Task: estimate the rev-vdW-DF2 result for AlCl3F on the Al/Ru-terminated (110) surface of RuAl.
Answer: minimum adsorbate–surface Cl–Ru distance 2.56 Å, minimum adsorbate–surface F–Al distance 2.03 Å, longest intra-adsorbate Al-Cl bond length 2.18 Å and adsorbate Al–F bond length 1.74 Å

Task: estimate the vdW-DF2 result for SiH2Cl2 on clean RuO2(110) (adsorbed without dissociation, 0.85/nm²) (remark: at best metastable, as a reacted form is lower in r2SCAN+rVV10).
Answer: shortest Cl-Ru bond length between adsorbate and surface 2.75 Å